Simulation summary

## RhZn7 in Fm-3m, neutral Zn-site vacancy (next to 12 Zn), 32-atom cell, Rh-rich
PBEsol results
formation energy: -0.07 eV

## Pd8In, (110) slab, about 12 Å thick ({100} on the underlying cubic axes), with Ni for the outermost Pd
PBEsol results
magnetic moment per atom: 0.27 μB/atom

## Sr3HfFe2O9 in P-3m1, Mn on the Fe site, 1 in 6
HSE06 results
remark: doubtful: the cells may differ in a second way, such as a distortion that only some of them made, so their differences needn't come from the stated change
computed electronic gap between occupied and empty levels: 0.768 eV
maximum local spin moment: 3.885 μB

## WC-type NbN in P-6m2, Zn on the Nb site, 5.56% Zn
MS-PBEl results
density of states within about 0.4 eV of the Fermi energy: 0.226 states/eV per atom

## NbVSn2S6Se2 in Cm
HSE06 results
remark: doubtful: it includes the strain energy of another functional's geometry
formation enthalpy: -0.71 eV atom⁻¹

## SrCuGe in P63/mmc, (11-20) slab, 8.3 Å film
r2SCAN results
nearest-neighbor distance averaged over all atoms: 2.620 angstrom
film thickness measured between the outermost atomic centers: 6.320 angstrom
separation of the closest pair of atoms: 2.326 angstrom

## RuCuZn2 in Fm-3m, (110) slab, 6.2 Å film
N12 results
vacuum work function: 4.44 eV

## PtTe2 in P-3m1, Na on the Pt site, 1 in 9
PBEsol results
substitutional energy: 1.34 eV

## TlNiGaF6 in P312, neutral native Tl interstitial, 27-atom cell
r2SCAN+rVV10 results
net spin magnetic moment per cell: 5 μB
maximum local spin moment: 1.658 μB

## Hf2RhAl3 in R-3m, Ni substituting for Rh, 1 in 4
HSE03 results
density of states within about 0.4 eV of the Fermi energy: 0.586 states/eV per atom

## TiAl2 in I4/mmm, neutral Ti-site vacancy, 27-atom cell
rSCAN results
density of states within about 0.4 eV of the Fermi energy: 0.611 states/eV per atom

## CBiO3 in R-3m, 2D sheet, 1 layer
rVV10 results
valence band maximum below the vacuum level: 5.58 eV

## CsAgCdTe2 in I-4m2
r2SCAN results
computed VBM–CBM gap: 1.41 eV

## Hf2TiV2S10 in P-3m1, Bi on the vanadium site, 1 in 6
SevenNet-l3i5 (machine-learned potential) results
remark: doubtful: it includes the strain energy of another functional's geometry
substitutional energy: 1.95 eV

## Ba2TlPCl2 in P-6m2, neutral antisite Cl on the P sublattice, 24-atom cell, from the pure elements
AM05 results
formation energy: -3.00 eV

## Zr6Bi2As in P31m, P on the Bi site, 1 in 6
LDA results
density of states within about 0.4 eV of the Fermi energy: 0.803 states/eV per atom